{"compound": "Al4GeAs2I2", "space_group": "C2221", "system": "(010) surface", "method": "HSE06, with the vacuum from r2SCAN+rVV10", "ionization energy (HSE06) [eV]": 4.92, "HSE06 electron affinity of the most stable surface [eV]": 2.93}
{"compound": "Ga2In2Ir3", "space_group": "P4/mmm", "method": "DFT (r2SCAN)", "mean atomic volume [Å³/atom]": 16}
{"compound": "Si: silicon with 1 F and 2 Si added, structure 96b510", "method": "Our DFT code (PBEsol)", "energy difference ΔE with respect to the starting configuration [eV]": -0.77}
{"compound": "H in Mo containing 10 ppm Ti at 250 °C", "method": "VASP (PBEsol)", "migration barrier height [eV]": 0.112, "trap binding energy Eb [eV]": 0.204, "base-10 logarithm of the apparent diffusion coefficient D_app in m² s⁻¹": -8.156}
{"compound": "LaPtAl2", "space_group": "Cmcm", "method": "DFT (r2SCAN)", "ρ_calc [g/cc]": 7.52, "ΔE vs. competing phases [meV per atom]": -19, "DOS at EF [per eV per atom]": 0.41}
{"compound": "Li4TaO4F", "space_group": "C2/m", "method": "r2SCAN+rVV10", "mean atomic volume [Å³/atom]": 9}
{"compound": "HfO2: the (−111) surface of monoclinic HfO2 with 2 F, 2 N, 1 O and 1 H added, structure 0f0db5", "method": "Our DFT code (PBEsol)", "energy difference ΔE with respect to the starting configuration [eV]": -8.61}
{"compound": "La on 3-plane MgS on GaP(110)", "method": "DFT (PBEsol)", "log10 of the gap-state density at midgap [per eV and cm²]": 12.58, "work of separation W_sep [J/m^2]": 1.44}
{"compound": "ScLaS3", "space_group": "Pnma", "method": "r2SCAN+rVV10", "formation energy from the elements [eV atom⁻¹]": -2.4}
{"compound": "0.8 µm of GeSi, doped to 1e16 cm⁻³", "method": "VASP (PBE)", "remark": "an upper limit", "decimal logarithm of the current density due to tunnelling at breakdown [A/cm²]": -20}
{"compound": "Cu–0.15 at.% Hf alloy (120 nm grain size, Σ5(310) GBs)", "method": "VASP (PBEsol) with Borisov's relation", "activation energy for diffusion of matrix atoms in the solute-covered GB [eV]": 1.46, "solute remaining in the grains [at%]": 0.056, "segregation energy E_seg [eV]": -1.53, "log₁₀(τ/h)": 6.00}
{"compound": "ZnTe, doped with 10^20.6 cm⁻³ Cu and 10^16 cm⁻³ Cl, grown at 1000 °C with anion share 1", "method": "HSE (33% exact exchange) with Kumagai-Oba correction", "acceptor level EA [eV]": 0.0978}